r2SCAN+rVV10 run on (0001) surface of β-Si3N4 covered by 6.0 NH2 and 6.0 NH per nm², reaction N-H* + N-SiH3* → (N)2SiH2* + H2 (later ligand exchange; following N-H* + SiH3(NiPr2) → N-SiH3* + HNiPr2; the grafted Si is bonded to one NH of the surface), surface cell area 1.50 nm² finished: interatomic distance of the newly created Si-N bond in the reaction product = 1.76 Å, interatomic distance of the newly created H-N bond in the reaction product = 1.01 Å
ωB97M-V/SMD//B3LYP-D4 with 12 explicit outer waters run on aqueous [VO(OH)2(H2O)2], trigonal bipyramidal, doublet finished: mean IAO-derived total charge carried by the outer-shell waters = 0.06 e
ωB97M-V/SMD//B3LYP-D4 run on the aqueous cleavage of the Ge-O bond of GeCl3-OGeH3 (a cluster model of GeO2) by water, 3 further explicit waters, in pure water, associative path (remark: this method missed its lab check; the vibrations don't confirm a saddle) finished: Gibbs energy of activation at 25 °C taken as the largest increase from the reactants or any preceding minimum = 39.3 kJ/mol, log10 of the reaction rate per bond in 1/s from the Eyring equation for pure water at 25 °C = 5.9
r2SCAN+rVV10 run on Si32P4O74 model of phosphosilicate glass with one phosphorus atom per eight silicon atoms, reaction P-O + H2O → P-OH + H-O of one molecule with one P-O bond, at one 1.56 Å bond picked for a low transition state, with the attacked P bonded to 4 O, and the leaving O to 1 P and 1 Si at an angle of 153° to the bond, in the product (remark: the glass is a bond-switching model) finished: P–O distance (attacked atom to leaving atom) = 2.98 Å, distance between the attacked P and the O of the molecule = 1.56 Å, separation between the incoming molecule's O and the transferred H = 3.80 Å, distance of the transferred hydrogen atom from the leaving oxygen atom = 0.99 Å
r2SCAN+rVV10 run on one Rh atom on free-standing monolayer 1T-TiS2 with one S vacancy in the upper face, where it lands from below finished: Q_B(Rh) = -0.18 e, shortest Rh-S distance = 2.21 Å, shortest Rh-Ti distance = 2.64 Å
transition-state theory on HSE06-D3(BJ)//r2SCAN+rVV10 run on amorphous Al2O3 with 7.2 F per nm², reaction SiMe3(NMe2) → SiMe3* + NMe2* (SiMe3(NMe2) = (dimethylamino)trimethylsilane), 1.11 nm² cell, gas at 10 Pa (remark: r2SCAN+rVV10 missed its lab check on sticking probabilities; a product has no bond to the surface, and might desorb; one patch of a glass that a learned potential made; the product can fall back, so it assumes a further step that takes 1 s; the slab has a lower form; with estimated vibrations) finished: log10 of the net rate per site in s⁻¹ at 150 °C, ignoring competing reactions = -12.3, log10 of the net rate per site in s⁻¹ at 250 °C, ignoring competing reactions = -8.5, log10 of the net rate per site in s⁻¹ at 350 °C, ignoring competing reactions = -8.4, log10 of the net rate per site in s⁻¹ at 450 °C, ignoring competing reactions = -9.3
optB88-vdW//rev-vdW-DF2 run on surface step Si2H6* + F* ⟶ SiH3SiH2* + HF* on tetragonal MoSi2(112) terminated by Si (remark: the same calculation in rev-vdW-DF2 missed its lab check; a lower path, on which other bonds change too, may exist) finished: activation barrier with respect to the separately adsorbed reactants = 1.98 eV
harmonic transition-state theory on rev-vdW-DF2 run on reaction NbCp2* → Nb(Cp)* + (Cp)* on Si-terminated NbSi2(10-12) (remark: this method missed its lab check on barriers) finished: log10(k_f/s⁻¹) at 200 °C = 11.3, log10(k_f/s⁻¹) at 300 °C = 11.7, log10(k_f/s⁻¹) at 400 °C = 11.9, log10 of the reverse reaction rate per site in s⁻¹ at unit coverages and 300 °C = 1.1
ωB97M-V/SMD//B3LYP-D4 run on first transition state in the aqueous cleavage of the Sn-O bond of Sn(OH)3-OGa(OH)2(H2O) (a cluster model of an oxide of In, Ga, Zn or Sn, such as IGZO or ITO) by F⁻, 3 further explicit waters, etchant at 1 mol/L, a path on which the metal first binds the new group; at this point: Sn-F forms and H transfer finished: WBI(Sn–O_leaving) = 0.39, IAO partial charge of the central Sn = 1.95 e, IAO atomic charge on the departing O atom = -0.85 e, WBI(Sn–F, forming) = 0.06
LAK on r2SCAN geometries run on amorphous In-Ga-Zn-O (In:Ga:Zn = 4:1:1), In atom (neighbours O at 2.13, 2.14, 2.17, 2.27 and 2.34 Å; H at 1.85 Å; nearest metal In at 3.15 Å; 1.84 Å from the defect) at interstitial H (charge -1; as H on metal; nearest metals In at 1.8 Å, In at 1.9 Å, Zn at 3.1 Å, In at 3.3 Å and Ga at 3.3 Å) (remark: such values missed their lab check, which had only other elements; a learned potential made the glass; usually not the lowest form at this charge) finished: ¹¹⁵In nuclear quadrupole coupling constant (C_Q) = 289 MHz, η (EFG) = 0.17
ωB97X-D3(BJ) run on gaseous WO(OMe)2⁺, doublet, cation of: dimethoxooxotungsten finished: minimum center–ligand bond length r(W–O) = 1.671 Å, longest center-to-ligand W–O distance = 1.799 Å, smallest O–W–O valence angle = 114 deg, largest angle subtended at W by two O atoms = 124 deg
harmonic transition-state theory on r2SCAN+rVV10//rev-vdW-DF2 run on NHNH* → NHN* + H* on Ru(10-11) (remark: the same calculation in rev-vdW-DF2 missed its lab check on barriers) finished: log10(k_f/s⁻¹) at 200 °C = 4.2, log10(k_f/s⁻¹) at 300 °C = 5.9, log10(k_f/s⁻¹) at 400 °C = 7.0, log10 of the reverse reaction rate per site in s⁻¹ at unit coverages and 300 °C = 2.6, log10 of the fraction of gas-phase collisions with the surface that lead to reaction at 300 °C = 0.0